crystal  symmetry  case  theory  remark  result
free-standing (001) slab of monoclinic (P21/c) Hf0.5Zr0.5O2 with 5 cation layers  -  alternating Hf and Zr planes, bare surfaces  LDA on r²SCAN+rVV10 geometries  not checked against measurements  surface energy (mean of both faces) 1.9 J/m2; energy relative to the bulk monoclinic (P21/c) phase 632.1 meV per cation; energy of the crystal that it was cut from relative to the bulk monoclinic (P21/c) phase 0.3 meV per cation; magnitude of the difference between its faces' vacuum levels 0.04 eV
IrSi  Pnma  (201) facet, outer planes as cut: IrSi/IrSi/Ir/Si at depths of 0.0/1.0/1.2/1.6 Å, axes: 5.6 × 3.3 × 6.3 Å  r²SCAN+rVV10//rev-vdW-DF2  not checked against measurements  surface energy 2.8 J/m2
NbSi2  P6422  (10-10) facet, outer planes as cut: Si2/Si/Nb2/Si at depths of 0.0/0.7/1.4/2.2 Å  RPBE//rev-vdW-DF2  not checked against measurements  surface energy (at mid-range chemical potentials) 1.8 J/m2
free-standing (010) slab of monoclinic (P21/c) HfO2 with 6 cation layers  -  -3% equibiaxial strain, adsorbate-free  PBEsol on r²SCAN+rVV10 geometries  not checked against measurements  surface energy (mean of both faces, relative to the equally strained crystal) 1.5 J/m2; energy relative to the bulk monoclinic (P21/c) phase without strain 439.5 meV per cation; energy of the equally strained crystal that it was cut from relative to the bulk monoclinic (P21/c) phase without strain 55.6 meV per cation; magnitude of the difference between its faces' vacuum levels 0.00 eV
NiSi2  Fm-3m  (311) facet, outer planes as cut: Si/Si/Ni/Si at depths of 0.0/0.8/1.2/1.6 Å  rev-vdW-DF2  not checked against measurements; in this method the crystal is unstable against its neighbouring phases  surface energy (at mid-range chemical potentials) 1.5 J/m2; surface energy (Si-poor limit) 1.5 J/m2; surface energy (Si-rich limit) 1.6 J/m2
free-standing (111) slab of monoclinic (P21/c) ZrO2 with 3 cation layers  -  adsorbate-free  r²SCAN+rVV10  not checked against measurements  surface energy (mean of both faces) 1.5 J/m2; energy relative to the bulk monoclinic (P21/c) phase 791.5 meV per cation; magnitude of the difference between its faces' vacuum levels 0.00 eV
a free-standing (11-20) film of 6 cation layers cut from α (corundum, R-3c) Al2O3  -  indexed on a 4.8 × 4.8 × 13.0 Å cell, with 2 HF taken up on each face per 36 Å² cell  r²SCAN+rVV10  not checked against measurements  surface energy (mean of both faces, relative to the crystal and free HF at 0 K) 0.1 J/m2; energy relative to the bulk α (corundum, R-3c) phase and free HF at 0 K 12.5 meV per cation; energy change from the bare film (per HF taken up, negative if favorable) -2.735 eV
freestanding (11-20)-oriented film of wurtzite GaN (P63mc, 10 cation layers thick)  -  1 NH3 adsorbed on each surface per 29 Å² cell  r²SCAN on r²SCAN+rVV10 geometries  not checked against measurements  surface energy (mean of both faces, relative to the crystal and free NH3 at 0 K) 1.0 J/m2; energy relative to the bulk wurtzite (P63mc) phase and free NH3 at 0 K 177.7 meV per cation; energy change from the bare film (per NH3 taken up, negative if favorable) -1.730 eV